Calculated properties

Calculations on the reaction [C3H3N2]* + Ru(tmm)(CO)3 → [C3H3N2]Ru(tmm)(CO)2* + CO (Ru(tmm)(CO)3 = tricarbonyl(trimethylenemethane)ruthenium) at a full inhibitor layer of imidazole (bound by imidazole → C3H3N2* + ½ H2; 6.1 per nm²), less one molecule per cell, on bare Cu(111) (1.48 nm² cell) with rev-vdW-DF2//r2SCAN+rVV10 (remark: not checked against measurements) yield a reaction energy from the separated reactants to the adsorbed products of 0.86 eV.